Calculated properties

## YScO4 [Cm], +1% biaxial strain in the (010) plane
SOGGA results
average electronic part of the relative permittivity: 4.614
long-wavelength index of refraction (isotropic average): 2.148

## Cu3Ni2 [C2/m], on the lattice of Mo3Ni2
rev-vdW-DF2 results
density of states N(E) averaged over approximately EF ± 0.2 eV: 1.103 states/eV per atom

## BaCaGe2O6 [Fm-3m]
rigid-ion Morse (force field) results
average volume per atom: 11.3 Å3/atom

## La3AuGa2 [P4/mmm]
LDA results
remark: doubtful
density of states N(E) averaged over approximately EF ± 0.2 eV: 1.031 states/eV per atom

## LiBa2AgBr6 [R3]
PBEsol results
compression modulus: 17 GPa

## VFe2Ni [R-3m]
r2SCAN results
remark: doubtful
mass per unit volume: 7.680 g/cm^3
average distance from each atom to its closest neighbor: 2.518 Å
unit-cell parameter a: 2.544 Å
c: 25.61 Å
average V-site bond length (12 nearest neighbors): 2.609 Å

## fluorite-type nickel disilicide, +2% biaxial strain in the (001) plane, other dimensions held
LDA results
calculated E_gap: 0.00 eV

## AgAuSn [I4mm]
r2SCAN-L results
enthalpy of formation: -0.01 eV/atom

## HfZr2TiO8 [Pm]
HSE06 results
calculated E_gap: 5.05 eV

## Mg2La2Pd [I4/mmm], +1.5% biaxial strain in the (001) plane
PBEsol results
remark: without LO-TO splitting
highest phonon wavenumber at q = 0 (without LO–TO splitting): 211 1/cm

## SrMg2Cu [R3m]
SevenNet-l3i5 (machine-learned potential) results
elastic modulus C44: 13.24 GPa
Poisson's ratio (Voigt–Reuss–Hill average): 0.318
aggregate compressional wave velocity VP: 3.848 km/s
polycrystalline shear wave velocity: 1.988 km/s
θD from the mean sound velocity: 220.2 K

## Zr2TiNi [P4/mmm]
LDA results
elastic modulus C13: 117.5 GPa
elastic modulus C33: 149.2 GPa
elastic modulus C44: 60.90 GPa
Poisson's ratio (Voigt–Reuss–Hill average): 0.353
aggregate compressional wave velocity VP: 5.216 km/s
polycrystalline shear wave velocity: 2.487 km/s

## Nb2WMo [P4/mmm]
HSE06 results
calculated E_gap: 0.00 eV

## Hg7S2Se3Te2 [R3m]
PBEsol results
lowest optical phonon frequency at Γ (imaginary shown as negative): 12.84 1/cm

## RbKNa2Se2 [P4mm]
PBEsol+D3(BJ)-ATM results
static relative permittivity: 7.9

## Pt4Si3Ge [Pm], -2% uniaxial strain along [001]
TASK results
density of states N(E) averaged over approximately EF ± 0.2 eV: 0.211 states/eV per atom

## Cd4ZnSTe4 [R3m], -1.5% biaxial strain in the (11-20) plane
PET-MAD-S 1.6 (machine-learned potential) results
average volume per atom: 31.2 Å3/atom

## Ca4PAsBr2 [P2/m]
r2SCAN+SOC results
remark: doubtful
me*: 0.47 m0

## Ti2W3N5 [P-6m2]
HSE06 results
density of states N(E) averaged over approximately EF ± 0.2 eV: 0.199 states/eV per atom

## CdZnI3Br [P1]
SCAN0 results
calculated Eg (direct): 4.442 eV

## stannite Ag2CoSnS4, -1.6% biaxial strain in the (100) plane
HISS results
largest on-site spin moment: 2.642 Bohr magnetons
total energy per atom referenced to zero strain: 1.995 meV per atom
mean biaxial stress (tension positive): -0.883 GPa

## Mg5Pd [P-62m]
HSE03 results
average volume per atom: 19.7 Å3/atom

## Ca2ZnO3 [P21/m]
HSE06 results
enthalpy of formation: -2.42 eV/atom

## Y3Cu2Al [P4/mmm]
PBEsol results
ρλ perpendicular to the c-axis: 17.86 10⁻¹⁶ Ω m²
ρλ figure of merit for c-axis transport: 23.62 10⁻¹⁶ Ω m²
Poisson's ratio (Voigt–Reuss–Hill average): 0.291
aggregate compressional wave velocity VP: 4.675 km/s
polycrystalline shear wave velocity: 2.538 km/s
θD from the mean sound velocity: 305.6 K